Simulation summary

HfCp(NMe2)3 adsorbed on α-quartz SiO2(0001) with 9.7 geminal silanols per nm², molecularly adsorbed at 0.70 per nm² / RPBE-D3//r²SCAN+rVV10 (remark: the same calculation in r2SCAN+rVV10 missed its lab check; at best metastable, as a reacted form is lower in r2SCAN+rVV10) / adsorption energy (negative if bound): -0.71 eV